Computed values

compound; space group; case; functional; result
orthorhombic silver nitrite; Imm2; [100] axis strained uniaxially by +2.4%; r2SCAN+D3(BJ); "hole eff. mass (directional harmonic avg.) 1.674 m_0; E_strained − E_unstrained 0.422 meV atom⁻¹; applied uniaxial stress (σ > 0 for tension) 0.403 GPa"
LaPb2TaO6; C2/m; +1.5% biaxial strain in the (001) plane; PBEsol; "hole eff. mass (directional harmonic avg.) 0.794 m_0; E_strained − E_unstrained 2.633 meV atom⁻¹; average in-plane stress (σ_xx + σ_yy)/2 (tensile > 0) 1.850 GPa"